Simulation summary

stibnite Sb2S3 (Pnma), Rh on Sb's site, on the 4c site with 5 S neighbours at a mean 2.70 Å by DD-RSH-CAM (remark: this charge state isn't settled) -> distance from the Rh atom to its nearest neighbour, S (charge -4) 2.32 Å, displacement of the Rh atom from the lattice site (charge -4) 0.43 Å